DFT results

r2SCAN+rVV10 run on rhombohedral Nb2O5Zr [#148] finished: crystallographic density D_x = 5.49 g/cc, formation energy with respect to competing phases = 39 meV per atom, E_coh = 7.24 eV atom⁻¹
r2SCAN+rVV10 run on orthorhombic O6Sn2Ta [#52] finished: crystallographic density D_x = 7.64 g/cc, formation energy with respect to competing phases = 11 meV per atom, E_coh = 5.96 eV atom⁻¹
r2SCAN run on monoclinic AgCuF4 [#4] finished: crystallographic density D_x = 5.25 g/cc, formation energy with respect to competing phases = 28 meV per atom, E_coh = 3.25 eV atom⁻¹
r2SCAN+U run on NiCrO2 [P21/m] finished: crystallographic density D_x = 5.39 g/cc, formation energy with respect to competing phases = 204 meV per atom
r2SCAN run on Na4MoSe5 [I4] finished: crystallographic density D_x = 3.94 g/cc, formation energy with respect to competing phases = 105 meV per atom, E_coh = 3.15 eV atom⁻¹
r2SCAN+U+rVV10 run on monoclinic Bi2CoCuO6 [#11] finished: crystallographic density D_x = 8.04 g/cc, formation energy with respect to competing phases = 39 meV per atom
r2SCAN+rVV10 run on trigonal BiCo3 [#147] finished: crystallographic density D_x = 9.50 g/cc, formation energy with respect to competing phases = 67 meV per atom, E_coh = 4.31 eV atom⁻¹, DOS at E_F = 0.56 per eV per atom
r2SCAN+rVV10 run on orthorhombic NiO4Se2Ta2 [#25] finished: crystallographic density D_x = 7.90 g/cc, formation energy with respect to competing phases = 56 meV per atom, E_coh = 6.39 eV atom⁻¹, DOS at E_F = 0.21 per eV per atom
r2SCAN run on triclinic As5Ba3WY [#2] finished: crystallographic density D_x = 5.47 g/cc, formation energy with respect to competing phases = 92 meV per atom, E_coh = 4.37 eV atom⁻¹
r2SCAN run on tetragonal AgO5SmU [#129] finished: crystallographic density D_x = 8.84 g/cc, formation energy with respect to competing phases = 250 meV per atom, DOS at E_F = 0.29 per eV per atom
r2SCAN+rVV10 run on orthorhombic FSe2Y [#74] finished: crystallographic density D_x = 4.82 g/cc, formation energy with respect to competing phases = 278 meV per atom, E_coh = 4.82 eV atom⁻¹
r2SCAN run on monoclinic Dy2Eu3Si3 [#12] finished: crystallographic density D_x = 6.81 g/cc, formation energy with respect to competing phases = 15 meV per atom, DOS at E_F = 0.44 per eV per atom
r2SCAN run on monoclinic N3SiTa [#7] finished: crystallographic density D_x = 7.09 g/cc, formation energy with respect to competing phases = 53 meV per atom, E_coh = 6.62 eV atom⁻¹
r2SCAN run on ZrAuTl [P63/mmc] finished: crystallographic density D_x = 12.92 g/cc, formation energy with respect to competing phases = 116 meV per atom, E_coh = 4.02 eV atom⁻¹, DOS at E_F = 0.30 per eV per atom
r2SCAN run on trigonal Mo7O40ScZn24 [#143], spin-paired calculation finished: crystallographic density D_x = 5.70 g/cc, E_coh = 4.50 eV atom⁻¹, DOS at E_F = 0.111 per eV per atom
r2SCAN+rVV10 run on monoclinic ordered In0.5Ga1.5Se3 [#7] finished: crystallographic density D_x = 5.17 g/cc, formation energy with respect to competing phases = 9 meV per atom, E_coh = 3.48 eV atom⁻¹
r2SCAN run on rhombohedral Al2LaV [#166], spin-paired calculation finished: crystallographic density D_x = 5.02 g/cc, E_coh = 4.16 eV atom⁻¹, DOS at E_F = 1.048 per eV per atom
r2SCAN run on MgZn2CoTe4 [I-42m] finished: crystallographic density D_x = 5.11 g/cc, formation energy with respect to competing phases = 55 meV per atom, E_coh = 2.83 eV atom⁻¹
r2SCAN+rVV10 run on monoclinic Bi2HfMnS6 [#14] finished: crystallographic density D_x = 6.42 g/cc, formation energy with respect to competing phases = 26 meV per atom, E_coh = 4.33 eV atom⁻¹
r2SCAN run on monoclinic O4PdSc2 [#14] finished: crystallographic density D_x = 5.36 g/cc, formation energy with respect to competing phases = 79 meV per atom, E_coh = 6.20 eV atom⁻¹
r2SCAN run on orthorhombic Ni4Pd13Sn3 [#74] finished: crystallographic density D_x = 11.05 g/cc, formation energy with respect to competing phases = 38 meV per atom, E_coh = 4.36 eV atom⁻¹, DOS at E_F = 0.48 per eV per atom
r2SCAN+U run on rhombohedral Fe8O24V7 [#146] finished: crystallographic density D_x = 4.91 g/cc, formation energy with respect to competing phases = 42 meV per atom
r2SCAN run on monoclinic BaGeO6S [#4] finished: crystallographic density D_x = 4.21 g/cc, formation energy with respect to competing phases = 58 meV per atom, E_coh = 5.06 eV atom⁻¹
r2SCAN run on monoclinic AuHfNaO3 [#8] finished: crystallographic density D_x = 8.84 g/cc, formation energy with respect to competing phases = 128 meV per atom, E_coh = 5.52 eV atom⁻¹